Calculated properties

formula; symmetry; case; theory; remark; result
tetragonal intermetallic Cu8Ga; #139; -; SG4; -; atomic volume 12 A^3/atom
tetragonal intermetallic TaPt6Al; #123; -; TM; -; heat of formation -0.7 eV atom⁻¹
rhombohedral cadmium metastannate (CdSnO3); #161; -; SCAN; doubtful: it includes the strain energy of another functional's geometry; heat of formation -1.7 eV atom⁻¹
α-tin(II) sulfide; #62; -; r2SCAN meta-GGA; without LO-TO splitting; maximum zone-center phonon frequency (no LO-TO splitting) 295 cm^-1
monoclinic ordered Hf0.5Zr0.5O2; #7; (001) in-plane biaxial strain of -1%; r2SCAN meta-GGA; -; "maximum distance from Zr to its first-shell neighbors 2.250 Å; relative change in the (001) interplanar spacing 0.672 %"
RbMgAgTe2; I-4m2; -; DD-r2SCANH; -; theoretical VBM–CBM gap 3.0 eV
orthorhombic InAlAsBi; #59; using the InAlAsSb cell parameters; DFT (PBEsol); -; density of states within about 0.2 eV of the Fermi energy 0.367 states/eV per atom
cubic Cs2AgTlCl6; -; -; DFT-LDA; doubtful: it includes the strain energy of another functional's geometry; heat of formation -1.4 eV atom⁻¹